First-principles data

Q: What does transition-state theory on HSE06-D3(BJ)//r2SCAN+rVV10 with a ωB97M-V cluster correction give for the etch step (*O)3Si(NH2) + HF(g) + H2O(g) → (*O)3SiF + H2O(g) + NH3(g) (HF replacing NH2, with H2O as the proton's relay) on α-cristobalite SiO2(101) with a surface NH2 density of 4.9 nm⁻² (in-plane cell area of 1.63 nm²) (remark: r2SCAN+rVV10 missed its lab check on barriers; the surface is metastable, as it has a lower form)?
A: The log10 of the rate constant of crossing the barrier in s⁻¹ (from the adsorbed state, 25 °C) is -2.2, the log10 of the rate constant of crossing the barrier in s⁻¹ (from the adsorbed state, 250 °C) is 3.9 and the log10 of the rate constant of crossing the barrier in s⁻¹ (from the adsorbed state, 600 °C) is 7.0.